{"formula": "AgHg2InTe4", "sg": "I-42m", "xc": "HSE", "volume [Å³ per atom]": 35}
{"formula": "ScAgCuIn", "sg": "F-43m, no. 216", "case": "+1% isotropic strain within the (001) plane", "xc": "r²SCAN", "volume [Å³ per atom]": 18}
{"formula": "PdPtSi2", "sg": "Pmn21, no. 31", "xc": "r²SCAN", "volume [Å³ per atom]": 15}
{"formula": "PdAgO2", "sg": "R-3m, no. 166", "xc": "HSE", "volume [Å³ per atom]": 14}
{"formula": "PdPtGe", "sg": "P63mc, no. 186", "xc": "HSE", "volume [Å³ per atom]": 16}
{"formula": "WMoIrCo", "sg": "Pmmm", "case": "-1.2% biaxial strain in the (001) plane", "xc": "r²SCAN", "volume [Å³ per atom]": 14}
{"formula": "ordered Pb2BeS1.5Se1.5", "sg": "C2/m, no. 12", "xc": "GGA-PBEsol", "volume [Å³ per atom]": 26}
{"formula": "SrPb3S4", "sg": "R-3m, no. 166", "case": "+1% strain applied along the [1-100] axis", "xc": "r²SCAN+rVV10", "volume [Å³ per atom]": 27}
{"formula": "MgY2Se4", "sg": "R-3m, no. 166", "xc": "r²SCAN+D3(BJ)", "volume [Å³ per atom]": 30}
{"formula": "GeSn9", "sg": "R3m", "xc": "r²SCAN", "volume [Å³ per atom]": 34}
{"formula": "In2Ga2BAs5", "sg": "I-4m2, no. 119", "case": "+3% strain applied along the [110] axis", "xc": "DFT-LDA", "volume [Å³ per atom]": 22}
{"formula": "Y2Ni2Te", "sg": "P-6m2, no. 187", "xc": "SevenNet-0 (machine-learned potential)", "volume [Å³ per atom]": 22}